Crystal & System & Method & Remark & Migration barrier at +2% biaxial strain in the (001) plane [eV] \\
\hline
A-type lanthanum oxide & V(La)-mediated Be(La) diffusion, path: the lowest for long-range travel within one plane, charge -4 & r²SCAN & the pair may not be bound; a rival form or path lies close; it may have changed its form; not checked against measurements & 0.423 \\